DFT results

## Ba1 Ca2 Mg1 in P4/mmm
PET-OMAD-S (machine-learned potential) results
wavenumber of the lowest-lying optical phonon at the Brillouin zone centre (negative if imaginary): 57.37 1/cm

## Mn1 Si2(0 0 1) slab in I4/mmm, film 14.6 angstroms in thickness
HSE06 results
remark: doubtful: it includes the strain energy of another functional's geometry
surface energy γ: 1.7 J/m²

## Al1 H6 I1 O4 in C2/c, Ge_{Al} center, 1 of 4 replaced
HSE06 results
unit-cell parameter a: 9.663 angstrom
unit-cell parameter b: 14.46 angstrom
lattice constant c: 5.244 angstrom
⟨d⟩ from the doped site to its 6 NNs: 2.111 angstrom
atomic volume change ΔΩ/Ω_0: 3.320 %

## Al1 Ir1 Ru1 Zr1(1 1 0) slab in F4̄3m, film 4.4 angstroms in thickness
HSEsol results
remark: doubtful: it includes the strain energy of another functional's geometry
surface energy γ: 2.6 J/m²

## Cu3Zn in I4/mmm, Li substituting for Zn, 1 in 9
r2SCAN results
unit-cell parameter a: 3.625 angstrom
lattice constant c: 7.228 angstrom
⟨d⟩ from the doped site to its 12 NNs: 2.560 angstrom
atomic volume change ΔΩ/Ω_0: -0.304 %

## Bi2 Rh1 Y1 in P4/nmm, Va_{Rh}⁰ center, 32 atoms/cell
HSE06 results
mean density of states in a window of roughly ±0.4 eV centred on E_F: 0.501 states/eV per atom

## Al2 Ga1 N3(101̄0) slab in P31m, film 14.1 angstroms in thickness
HSE06 results
ionization potential: 6.6 eV

## Po in R-3m, (0001) surface, 12.6 Å film
HSE06 results
work function Φ: 4.5 eV

## Cu5 Ge1 Pd6 in Immm, Pd_{Cu}⁰ center (next to 6 Cu and 8 Pd), 24 atoms/cell
r2SCAN results
mean density of states in a window of roughly ±0.4 eV centred on E_F: 0.315 states/eV per atom

## Cd3 Se1 Te2 in Cc, P_{Se} center, 1 of 6 replaced
r2SCAN results
unit-cell parameter a: 7.848 angstrom
unit-cell parameter b: 13.54 angstrom
lattice constant c: 7.853 angstrom
⟨d⟩ from the doped site to its 4 NNs: 2.507 angstrom
atomic volume change ΔΩ/Ω_0: -0.777 %

## MnCo2Ga3 in P4/mmm, (110) surface, 5.9 Å film
HSEsol results
remark: doubtful: the run may have ended in a false, metastable or unconverged electronic or spin state
work function Φ: 4.5 eV

## Ga2 N1 Sc6(1 1 1) slab in Fm3̄m, film 20.1 angstroms in thickness
HSEsol results
work function Φ: 3.9 eV

## Ni1 Pd2 Sb6 in P3̄1m
MACE-MPA-0 (machine-learned potential) results
wavenumber of the lowest-lying optical phonon at the Brillouin zone centre (negative if imaginary): 51.71 1/cm

## Hf3 Mn1 N1(1 1 0) slab in Cmcm, film 6.2 angstroms in thickness
HSE06 results
computed VBM–CBM gap: 0.0 eV

## Zr2S3 in R-3, (11-20) surface, 9.2 Å film
HISS results
remark: doubtful: it includes the strain energy of another functional's geometry
surface energy γ: 0.8 J/m²

## Lu1 Zn12 in C2/m, In_{Zn} center (10-fold site), 1 of 24 replaced
r2SCAN results
mean density of states in a window of roughly ±0.4 eV centred on E_F: 0.200 states/eV per atom